DFT results

With r²SCAN, we obtain for CuBa2TeO6 in P-1 a bulk-to-shear modulus ratio of 2.16, a longitudinal sound velocity of 4.81 km s⁻¹, a transverse sound velocity of 2.58 km s⁻¹, a vm of 2.88 km s⁻¹, a TD of 353 K and a minimum lattice thermal conductivity of 0.94 W/(m·K).